Relaxed structures from a DFT study of the recoil ejection of O from the surface of Si0.5Ge0.5(100)-(2×1), with one H on each dimer atom, then modified (added O: 3.3 per nm²)

They can include metastable forms, forms that only their symmetry keeps from distorting, and reference structures, such as a clean host or a free molecule. Many lattices were held, and may come from another functional. Learned potentials proposed many of the starting structures, and made any amorphous part.

A slab (28 Ge, 24 H, 4 O and 28 Si atoms), relaxed in r2SCAN with the first 32 atoms held:
84
Lattice="11.0667 0 0 0 11.0667 0 0 0 25.4" pbc="T T F"
H 3.598 0.842 2.015
H 9.121 0.841 2.005
H 4.704 1.916 2.021
H 10.257 1.954 2.036
H 0.807 3.582 2.037
H 6.372 3.599 2.016
H 1.93 4.685 2.029
H 7.483 4.721 2.046
H 9.133 6.326 2.044
H 3.584 6.371 2
H 4.724 7.489 2.036
H 10.237 7.505 2.044
H 0.831 9.102 2.049
H 6.342 9.119 2.042
H 1.928 10.234 2.016
H 7.467 10.225 2.018
Ge 2.767 0 2.959
Ge 8.3 0 2.959
Si 0 2.767 2.959
Ge 5.533 2.767 2.959
Ge 2.767 5.533 2.959
Si 8.3 5.533 2.959
Si 0 8.3 2.959
Si 5.533 8.3 2.959
Si 1.383 1.383 4.343
Ge 6.917 1.383 4.343
Si 4.15 4.15 4.343
Ge 9.683 4.15 4.343
Si 1.383 6.917 4.343
Si 6.917 6.917 4.343
Ge 4.15 9.683 4.343
Ge 9.683 9.683 4.343
Si 2.714 2.801 5.695
Si 0.045 5.521 5.703
Ge 5.522 5.532 5.712
Ge 2.772 8.247 5.734
Si 8.256 8.314 5.677
Si 5.529 11.059 5.722
Ge 0.021 0.045 5.782
Ge 8.364 2.729 5.805
Ge 4.082 1.359 7.042
Si 6.922 4.156 7.027
Ge 9.665 6.926 6.985
Si 1.419 9.655 7.044
Si 1.345 4.137 7.147
Ge 4.155 6.899 7.249
Ge 6.899 9.676 7.153
Si 9.777 1.41 7.291
Si 8.151 5.65 8.287
Ge 5.558 2.762 8.359
Ge 0.008 8.323 8.393
Si 2.838 10.886 8.403
Si 5.54 8.314 8.641
Ge 8.352 11.059 8.607
Si 10.952 2.995 8.659
Ge 2.701 5.474 8.653
O 1.786 0.532 9.454
Ge 9.453 4.422 9.775
Si 6.911 6.85 9.833
Ge 6.901 1.456 9.916
Ge 4.293 4.102 9.927
Si 9.643 9.502 9.871
Si 4.169 9.728 9.919
Ge 1.276 6.98 9.988
O 0.604 2.613 10.118
Si 1.655 1.54 10.725
O 10.523 10.248 11.032
Si 6.044 5.123 11.113
Si 10.446 6.086 11.147
Ge 8.675 7.752 11.116
Si 5.175 0.414 11.154
Ge 7.755 3.383 11.162
Ge 2.461 8.694 11.283
Ge 3.703 2.32 11.445
Si 0.721 10.217 12.049
O 1.153 0.729 12.054
H 5.651 5.55 12.485
H 10.74 5.596 12.522
H 3.118 8.036 12.52
H 8.248 8.237 12.517
H 5.615 10.995 12.493
H 8.249 3.059 12.587
H 3.638 2.776 12.913
H 0.284 9.84 13.41
